Calculated properties

According to DFT-LDA, WGeAs (space group C2/m) has a mass per unit volume of 11.28 g/cm³, a ΔE vs. competing phases of -6 meV/atom and a D(EF) of 0.12 per eV per atom. At the r²SCAN level, Ni2ZnSi (space group Fm-3m) shows a mass per unit volume of 7.87 g/cm³, a ΔE vs. competing phases of 59 meV/atom, an E_coh of 4.23 eV per atom and a D(EF) of 0.40 per eV per atom. At the r²SCAN level, BaAg2Sn2 (space group I4/mmm) shows a mass per unit volume of 7.25 g/cm³, a ΔE vs. competing phases of -13 meV/atom, an E_coh of 3.29 eV per atom and a D(EF) of 0.35 per eV per atom. In experiments on it, the density is 7.47 g/cm³ (ThCr2Si2 type, X-ray density, X-ray diffraction). At the r²SCAN level, SbO(AsO4) (space group P212121) shows a mass per unit volume of 4.60 g/cm³, a ΔE vs. competing phases of -74 meV/atom and an E_coh of 4.15 eV per atom.